First-principles data

At the HSE06 hybrid DFT level, a titanium dopant on a hafnium site next to an interstitial hydrogen atom in m-hafnia (energetically preferred configuration in each charge state) (remark: the pair may not be bound; the supercell may bias an open shell's anisotropy; it may have changed its form; not checked against measurements) shows a change in defect formation energy at -2% biaxial strain in the (001) plane for charge state -2, with the Fermi level at the VBM of 154 meV.
At the PBEsol (partly with r²SCAN force constants) + T-matrix and Boltzmann transport level, Pb on Ga's site in wurtzite GaN (P63mc) (charge +1, no free-carrier scattering, 1e20 defects/cm³) (remark: the same calculation in r2SCAN missed its lab check on dopants that give free carriers; from a small supercell, whose images affect the defect strongly) shows a mean phonon-defect scattering rate τ⁻¹ at 1 THz from the mass perturbation V_M alone of 0.22 ns⁻¹, a mean phonon-defect scattering rate τ⁻¹ at 1.5 THz from the mass perturbation V_M alone of 1.5 ns⁻¹, a mean phonon-defect scattering rate τ⁻¹ at 2 THz from the mass perturbation V_M alone of 7.4 ns⁻¹, a mean phonon-defect scattering rate τ⁻¹ at 3 THz from the mass perturbation V_M alone of 150 ns⁻¹, a mean phonon-defect scattering rate τ⁻¹ at 4 THz from the mass perturbation V_M alone of 56 ns⁻¹ and a mean phonon-defect scattering rate τ⁻¹ at 6 THz from the mass perturbation V_M alone of 33 ns⁻¹.
At the PBE0-D3(BJ)//ωB97X-D3(BJ) level, the gas-phase MoF5 + SiH3 abstraction product complex before separation into MoF4 and SiH3F (triplet state) (remark: not checked against measurements) shows a H − H(separated reactants) at 298 K of -265.5 kJ mol⁻¹.
At the r²SCAN+rVV10 level, a loss peak (mostly the O-H stretch of OH bonded to Si) in the infrared difference spectrum (after less before, reacting groups only, field normal to the surface, 20 cm-1 line width) of the step O-H* + SiPh(OMe)3 → O-SiPh(OMe)2* + MeOH on SiO2(101) (α-cristobalite, 4.9 single silanols/nm²) (supercell cross-section 1.6 nm²) (remark: such values missed their lab check in r2SCAN+rVV10; the product may have lower forms) shows a harmonic vibrational wavenumber ν̃ of 3772 cm^-1.
According to ωB97M-V//ωB97X-D3(BJ), the gas-phase dissociative electron attachment e⁻ + Mo(NtBu)Br → Mo(NtBu)⁻ + Br (remark: not checked against measurements) has a thermochemical threshold E_th(0 K) of 3.52 eV.
At the RPBE on r²SCAN geometries level, an extra Si atom in amorphous MoN (relaxed from the largest voids, mean over sites) (remark: not checked against measurements; a learned potential made the glass) shows an insertion energy relative to bulk Si of -0.02 eV.
According to r²SCAN on HSE06 geometries, In on Si's site next to Zn on Si's site in diamond cubic Si (Fd-3m) (charge 0, spin 1/2, about Cs symmetry, nucleus: In with 3 Si at 2.52 to 2.54 Å and 1 Zn at 2.89 Å, part of the defect, 3.94 Å from the atom with the most spin) (remark: the cell is far too small for this state; the isotropic part lacks core polarization; in a test radical the isotropic part was over 25% off the all-electron value) has a Fermi contact hyperfine parameter a of ¹¹⁵In of -53.2 MHz and an axial hyperfine parameter b for indium-115 (with A∥ = a + 2b) of 17.8 MHz.
At the r2SCAN meta-GGA level, cleavage along the (111) plane of cubic molybdenum (Im-3m) (cleaved between atomic layers spaced 0.91 Å apart) shows an unrelaxed separation energy at an opening displacement of 0.15 Å of 0.151 J/m², an unrelaxed separation energy at an opening displacement of 0.3 Å of 0.552 J/m², an unrelaxed separation energy at an opening displacement of 0.45 Å of 1.094 J/m², an unrelaxed separation energy at an opening displacement of 0.6 Å of 1.710 J/m², an unrelaxed separation energy at an opening displacement of 0.67 Å of 2.008 J/m² and an unrelaxed separation energy at an opening displacement of 0.8 Å of 2.558 J/m².